Computed values

isolated In adatom at a close-packed step edge of Rh(100) / transition-state theory on PBEsol (remark: the same calculation in r2SCAN+rVV10 missed its lab check on barriers) / Γ_hop per path for step descent at 25 °C: 0.091 s⁻¹ / Γ_hop per path for step descent at 100 °C: 49 s⁻¹ / Γ_hop per path for step descent at 250 °C: 63000 s⁻¹ / Γ_hop per path for step descent at 400 °C: 3.3e+06 s⁻¹
a single Nb adatom at an A step (with a square microfacet) of Al(111) / transition-state theory on RPBE with r2SCAN+rVV10's prefactor (remark: the same calculation in r2SCAN+rVV10 missed its lab check on barriers; the adatom is metastable, as it's lower once it enters or rearranges the surface; functionals disagree on its spin) / Γ_hop per path for step descent at 25 °C: 2.5e-09 s⁻¹ / Γ_hop per path for step descent at 100 °C: 5.3e-05 s⁻¹ / Γ_hop per path for step descent at 250 °C: 4.5 s⁻¹ / Γ_hop per path for step descent at 400 °C: 2400 s⁻¹
isolated Ta adatom at the B-type step (triangular microfacet) on Hf(0001) / transition-state theory on r2SCAN+rVV10 with PBEsol's prefactor (remark: this method missed its lab check on barriers; the adatom is metastable, as it's lower once it enters or rearranges the surface; the slab's magnetism may be an artefact) / Γ_hop per path for step descent at 25 °C: 5.3e-17 s⁻¹ / Γ_hop per path for step descent at 100 °C: 2.7e-11 s⁻¹ / Γ_hop per path for step descent at 250 °C: 8.7e-05 s⁻¹ / Γ_hop per path for step descent at 400 °C: 0.35 s⁻¹
isolated Sb adatom at a close-packed step edge of Ag(100) / transition-state theory on r2SCAN+rVV10 (remark: this method missed its lab check on barriers) / Γ_hop per path for step descent at 25 °C: 2.3e-08 s⁻¹ / Γ_hop per path for step descent at 100 °C: 0.00025 s⁻¹ / Γ_hop per path for step descent at 250 °C: 9.6 s⁻¹ / Γ_hop per path for step descent at 400 °C: 3400 s⁻¹
one Pd adatom at the A step of Cu(111), the step with a square microfacet / transition-state theory on RPBE with r2SCAN+rVV10's prefactor (remark: the same calculation in r2SCAN+rVV10 missed its lab check on barriers) / Γ_hop per path for step descent at 25 °C: 7.3 s⁻¹ / Γ_hop per path for step descent at 100 °C: 1400 s⁻¹ / Γ_hop per path for step descent at 250 °C: 590000 s⁻¹ / Γ_hop per path for step descent at 400 °C: 1.6e+07 s⁻¹